{"compound": "CuCa3N2O", "space_group": "P4/mmm, #123", "system": "ε_[001] = +1%, uniaxial", "method": "r2SCAN", "lattice parameter a [Å]": 3.484, "lattice parameter c [Å]": 8.616, "D_calc [g cm⁻³]": 3.617, "mean distance to the closest neighbouring atom [Å]": 2.134, "minimum first-shell distance around Ca [Å]": 2.356, "distance from Ca to its farthest first-shell neighbor [Å]": 2.506}
{"compound": "Zr4GaB", "space_group": "P4/mcc", "system": "at 10 GPa", "method": "r2SCAN", "lattice parameter a [Å]": 6.243, "lattice parameter c [Å]": 5.281, "D_calc [g cm⁻³]": 7.186, "mean distance to the closest neighbouring atom [Å]": 2.592, "minimum first-shell distance around Ga [Å]": 2.640, "distance from Ga to its farthest first-shell neighbor [Å]": 2.810}
{"compound": "NbP2", "space_group": "C2/m, #12", "method": "r2SCAN", "lattice parameter a [Å]": 8.868, "b-axis length [Å]": 3.293, "lattice parameter c [Å]": 7.562, "D_calc [g cm⁻³]": 5.327, "mean distance to the closest neighbouring atom [Å]": 2.462, "β angle of the conventional unit cell [°]": 119.0, "experimental value": "density 5.392 g/cm³ (X-ray)"}
{"compound": "3R-NbS2", "space_group": "R3m", "method": "r2SCAN+D3(BJ)", "lattice parameter a [Å]": 3.329, "lattice parameter c [Å]": 18.14, "D_calc [g cm⁻³]": 4.492, "mean distance to the closest neighbouring atom [Å]": 2.470, "minimum first-shell distance around S [Å]": 2.468, "distance from S to its farthest first-shell neighbor [Å]": 2.473, "experimental value": "a = 3.33, c = 17.891 Å (rhombohedral), density 4.4 g/cm³ (rhombohedral, 298 K)"}
{"compound": "GaZn3Au4Ba2", "space_group": "P-4m2, #115", "system": "(001) biaxial strain, ε = +1.5%", "method": "r2SCAN", "lattice parameter a [Å]": 4.813, "lattice parameter c [Å]": 9.912, "D_calc [g cm⁻³]": 9.606, "mean distance to the closest neighbouring atom [Å]": 2.807, "minimum first-shell distance around Ba [Å]": 3.415, "distance from Ba to its farthest first-shell neighbor [Å]": 3.678}
{"compound": "Ga2Ti5N3", "space_group": "R-3m, #166", "system": "at 2 gigapascals", "method": "r2SCAN", "lattice parameter a [Å]": 2.990, "lattice parameter c [Å]": 46.97, "D_calc [g cm⁻³]": 5.766, "mean distance to the closest neighbouring atom [Å]": 2.213, "minimum first-shell distance around Ga [Å]": 2.749, "distance from Ga to its farthest first-shell neighbor [Å]": 2.990}
{"compound": "TaS2", "space_group": "R-3m", "system": "at 1 GPa", "method": "r2SCAN+D3(BJ)", "lattice parameter a [Å]": 3.351, "lattice parameter c [Å]": 35.34, "D_calc [g cm⁻³]": 7.104, "mean distance to the closest neighbouring atom [Å]": 2.461, "minimum first-shell distance around Ta [Å]": 2.460, "distance from Ta to its farthest first-shell neighbor [Å]": 2.461, "experimental value": "TaS2 (delta, R-3m) at ambient pressure: a = 3.34, c = 35.94 Å; TaS2 (phase not stated) at ambient pressure: density 6.86 g/cm³"}
{"compound": "ZrYNO2", "space_group": "I2_12_12_1, #24", "system": "at 4 gigapascals", "method": "HSE06", "lattice parameter a [Å]": 5.614, "b-axis length [Å]": 5.732, "lattice parameter c [Å]": 8.043, "D_calc [g cm⁻³]": 5.803, "mean distance to the closest neighbouring atom [Å]": 2.129, "minimum first-shell distance around N [Å]": 2.047}